formula	symmetry	system	method	remark	result
ordered W₀.₅Mo₀.₅	R3̄m, no. 166	pressure: 3 GPa	PBEsol	doubtful: the k-mesh, or the interpolation on it, may be too coarse	D(E) averaged from about 0.2 eV below to about 0.2 eV above E_F 0.772 states/eV per atom; mean Fermi speed 6.812 10⁵ m/s
Ni₃O₄	Fd3̄m, no. 227	-	r2SCAN	not the ground state; doubtful	computed energy band gap 0.00 eV
Sc₄InBAs₆	P3m1, no. 156	-	r2SCAN	-	ΔH_f -0.63 eV/atom
TaWC₂	Pmm2, no. 25	-1% isotropic strain within the (001) plane	PBE	-	computed energy band gap 0.00 eV
ordered Ge₀.₂Si₀.₈C	P3m1, no. 156	keeping the SnSi₄C₅ lattice	SCAN	-	computed energy band gap 1.92 eV
IrCo₃	Pm3̄m, no. 221	-	PET-OMat-S (machine-learned potential)	-	atomic volume 11.8 Å3/atom
SrCdO2	R-3m	on the lattice of SrCaO2	PBE+D3	-	computed smallest valence-to-conduction band gap at the same k-point 2.327 eV
YPbPS	P4/mmm, no. 123	-	PBE	-	ΔH_f -1.05 eV/atom